Calculated properties

| Crystal | Space group | Functional | E_form [eV atom⁻¹] |
|---|---|---|---|
| YNi₄Ga₂Al | R3̄m | SevenNet-l3i5 (machine-learned potential) | -0.56 |